First-principles data

Pr2O2Se (space group P-3m1)
functional: HSEsol
largest on-site spin moment: 1.893 Bohr magnetons

TiCrN2 (space group P4/mmm)
functional: optB88-vdW
mean density of states in a window of roughly ±0.4 eV centred on E_F: 0.403 states/eV per atom
electron spin polarization in an energy window around E_F: -2.06 %
largest on-site spin moment: 2.420 Bohr magnetons

ordered Ge0.25Si0.75O2 (space group C2), substitutional Al impurity at the Si site (Al_Si) (site 1 of 2), 1 in every 6 substituted
functional: r2SCAN meta-GGA
unit-cell parameter a: 7.178 Å
length of lattice vector b: 7.176 Å
c: 6.948 Å
average distance from the dopant site to its 4 nearest neighbors: 1.732 Å
volume change per atom: 3.795 %

HgGeSb2 (11-20) (space group R3m), 9.0 Å thin film
functional: MACE-MPA-0 (machine-learned potential)
surface energy: 0.21 J/m^2

Li4TaBiNb2O12 (space group C2)
functional: DFT (PBE)
remark: doubtful: it includes the strain energy of another functional's geometry
alloy formation enthalpy from the C2/m parent compounds Li2TaNbO6 and Li2BiNbO6: 17.01 meV per atom

TaSiC2 (11-20) (space group P3m1), 6.4 Å thin film
functional: r2SCAN meta-GGA
VBM depth below vacuum: 4.25 eV

ordered ZnTe0.5S0.5 (space group P-4m2)
functional: rSCAN
volume per atom: 23.8 Å³/atom

CaPtSi3 (space group I4mm), substitutional Sr impurity at the Ca site (Sr_Ca), 1 in every 5 substituted
functional: DFT (PBEsol)
mean density of states in a window of roughly ±0.4 eV centred on E_F: 0.286 states/eV per atom

InGaMgO4 (11-20) (space group R3m), 8.5 Å thin film
functional: DFT (PBE)
calculated bandgap: 1.64 eV

RhPt (space group R-3m), neutral interstitial O (O_i), 32-atom supercell
functional: DFT (PBEsol)
maximum host-atom displacement: 0.245 Å

W2C (space group P-31m), S substituting for C (site 1 of 2), 1 in 9
functional: DFT (PBEsol)
remark: doubtful: it includes the strain energy of another functional's geometry
energy of substitution: 2.47 eV

ordered InAlAs0.25P0.75Bi (space group Imm2)
functional: DFT (PBEsol)
alloy formation enthalpy from the Pmm2 parent compounds InAlAsBi and InAlPBi: 0.979 meV per atom

SnBiSbTe4, neutral Sb monovacancy (V_Sb) in a sheet, 28-atom supercell
functional: DFT (PBEsol)
remark: doubtful: the moment doesn't fit the electron count, so bands are partly filled on this k-mesh
calculated largest eigenvalue gap in the neighborhood of the Fermi level: 0.553 eV
calculated highest occupied to lowest unoccupied eigenvalue gap: 0.000 eV

RuNiGe2 (100) (space group P21), 4.7 Å thin film
functional: PET-OMat-S (machine-learned potential)
surface energy: 1.32 J/m^2

Ga5AlN6 (space group Cm)
functional: DFT (PBEsol)
volume per atom: 11.2 Å³/atom

monoclinic InGaO3 (space group C2/m), (100) surface, 19.1 Å film
functional: DFT (PBEsol)
mean distance to the closest neighbouring atom: 1.907 Å
geometric slab thickness excluding atomic radii: 17.03 Å
minimum atomic pair distance r_min: 1.822 Å